First-principles data

r2SCAN run on amorphous InGaZnO4 (cooled at 270 K/ps), In atom (bonded to 4 O; to 5 O without the defect; 3.81 Å from the defect) at an O vacancy holding two H (charge 0; as two H on metals; the missing O was bonded to 2 Ga and 1 Zn; nearest metals Zn at 1.8 Å, Ga at 2.0 Å, Ga at 2.2 Å, In at 3.6 Å and Zn at 3.7 Å) (remark: not checked against measurements; a learned potential made the glass; includes a lasting rearrangement of the glass; with the core hole its sign may differ) finished: In 1s binding energy shift in the initial-state approximation, relative to the In mean in the pristine film = 0.63 eV, initial-state indium 1s core-electron binding energy minus that of the same atom without the defect = 0.19 eV